{"formula": "TaNbSb₂", "sg": "Imm2", "case": "tungsten substituting for tantalum (W_Ta), doped with 11.1% tungsten", "xc": "DFT-PBEsol", "lattice parameter along the a axis [Å]": 3.693, "lattice parameter b [Å]": 3.704, "c lattice constant [Å]": 12.04, "average distance from the impurity site to the 6 nearest atoms [Å]": 2.755, "ΔV_atom/V_atom [%]": -0.439}
{"formula": "SnGe₂SiO₈", "sg": "Cmm2", "xc": "SevenNet-l3i5 (machine-learned potential)", "incompressibility [GPa]": 213}
{"formula": "t-Na₃PS₄", "xc": "DFT-PBEsol", "enthalpy of formation [eV atom⁻¹]": -0.91}
{"formula": "tetragonal LaC₂", "sg": "I4/mmm", "case": "(001) slab, film thickness 9.8 Å", "xc": "DFT-PBEsol", "work function Φ [eV]": 4.20}
{"formula": "Ti3PtSi4", "sg": "Pm", "case": "neutral B interstitial, 32-atom cell, from the pure elements", "xc": "DFT-PBE", "remark": "doubtful: it includes the strain energy of another functional's geometry", "defect formation energy [eV]": 0.75}
{"formula": "In₆P₃SbAs₂", "sg": "P31m", "case": "(101̄0) slab, film thickness 6.4 Å", "xc": "r2SCAN+rVV10", "surface energy σ [J/m^2]": 0.69}
{"formula": "HfZrN₂", "sg": "P6̄m2", "case": "(112̄0) slab, film thickness 9.4 Å", "xc": "PET-OMat-S (machine-learned potential)", "surface energy σ [J/m^2]": 1.93}
{"formula": "ScRuP", "sg": "P6̄2m", "case": "sulfur substituting for phosphorus (S_P) (next to 6 Ru and 3 Sc), doped with 16.7% sulfur", "xc": "DFT-PBE", "density of states N(E) averaged over approximately E_F ± 0.4 eV [states/eV per atom]": 0.450}